DFT results

zinc-blende HfC in F-43m
functional: PBEsol
volume: 16 Å³ per atom

monoclinic NaCuO2 (sodium cuprate(III)) in C2/m, (100) surface, 11.5 Å slab
functional: PBE
electron affinity: 5.2 eV